DFT results

When Li₂TeBr₆ (P3̄1m) is calculated with r²SCAN+rVV10, the VB1–VB2 splitting is 0.57 eV.

We ran r2SCAN on Pb₅Sc₆ (Ibam) and found that its occupation n_3d per Sc atom is 1.8, its centroid of the occupied Sc 3d PDOS (EF = 0) is -1.38 eV, its occupation n_6s per Pb atom is 1.6, its centroid of the occupied Pb 6s PDOS (EF = 0) is -8.81 eV, its occupation n_6p per Pb atom is 3.2 and its centroid of the occupied Pb 6p PDOS (EF = 0) is -2.14 eV.

We ran HSE06 on AlHgTeI (P3m1) and found that its theoretical band gap Eg is 2.59 eV.

We ran r²SCAN+U+rVV10 on VMgCs₂Cl₆ (P3̄m1) and found that its occupation n_5p per Cs atom is 6.0, its centroid of the occupied Cs 5p PDOS (E_VBM = 0) is -7.94 eV, its occupation n_3d per V atom is 3.7, its centroid of the occupied V 3d PDOS (E_VBM = 0) is -0.94 eV, its occupation n_3p per Cl atom is 5.7 and its centroid of the occupied Cl 3p PDOS (E_VBM = 0) is -3.44 eV.

When HgK₂GeBr₆ (R3) is calculated with r²SCAN+rVV10, the effective mass of holes in the a–b plane is 0.63 mₑ and the hole effective mass along the c axis is 0.59 mₑ.

When Sc3PdGa2AlGe2 (Amm2) is calculated with r2SCAN, the Pd–Al nearest-neighbor distance is 2.55 Å, the Al–Ge nearest-neighbor distance is 2.58 Å, the Ga–Ge nearest-neighbor distance is 2.59 Å and the Sc–Pd nearest-neighbor distance is 2.77 Å.

We ran r2SCAN on AlTaY (P4/nmm) and found that its absorption cross section per particle volume (C_abs/V) for a small sphere immersed in water, 400 to 700 nm is 19 μm²/μm³ and its absorption cross section per particle volume (C_abs/V) for a small sphere immersed in water, 700 to 1350 nm is 6.0 μm²/μm³.

When HfRhBi (F-43m) is calculated with r2SCAN, the ΔE_hull is 0.0 meV per atom, the cohesive energy of the solid is 5.43 eV/atom, the density ρ is 12.55 g/cm^3 and the DFT+SOC formation energy is -0.689 eV/atom.

We ran r2SCAN on IrMg₃Y (P2₁/m) and found that its Fermi-level DOS including spin-orbit effects is 0.57 per eV per atom and its E_coh with spin-orbit coupling is 3.50 eV/atom.

We ran r2SCAN on Sn₄Au₂Ba (P4₂/mnm) and found that its unscreened intraband plasma energy is 4.66 eV, its smallest principal value of unscreened ħω_p is 4.17 eV, its lowest plasmon energy ħω_pl is 11.94 eV, its localized surface plasmon resonance quality factor −ε1/ε2 at 633 nm is 0.51, its solar-weighted absorptance of an optically thick sample is 30 % and its visible light transmittance of a 10 nm film is 17 %.

When ZnSrSb (C2/m) is calculated with r²SCAN with spin–orbit coupling, the spin-orbit-induced spin splitting in the valence band is 0.00 meV, the valence-band spin-splitting constant is 0.00 eV Å, the conduction-band spin splitting Δc is 0.00 meV and the spin-splitting coefficient α for conduction electrons is 0.00 eV Å.

When CsHgAmSe3 (Cmcm) is calculated with r²SCAN+rVV10, the V/N is 31.6 Å^3/atom.

When AlZn₃Pd₃ (R3̄m) is calculated with r2SCAN, the bulk modulus B0 is 136 GPa.

When Au₄Pd₃Y₂ (C2/m) is calculated with r2SCAN, the absorption cross section per particle volume (C_abs/V) for a small sphere immersed in water, 400 to 700 nm is 17 μm²/μm³ and the absorption cross section per particle volume (C_abs/V) for a small sphere immersed in water, 700 to 1350 nm is 7.0 μm²/μm³.

We ran r²SCAN+U on NaFe3(SO4)2(OH)6 (C2) and found that its band gap pressure coefficient is -20.5 meV/GPa, its theoretical V(dE_g/dV) is 1.14 eV, its theoretical hydrostatic deformation potential of the lowest direct gap (dE/d ln V) is 1.15 eV, its logarithmic volume derivative of the magnetic moment is 0.03 and its bulk modulus is 55.6 GPa.

When RaNiCm₂O₅ (Immm) is calculated with r²SCAN+U, the E(VB) − E(VB−1) in the spin channel of the valence-band maximum is 0.02 eV.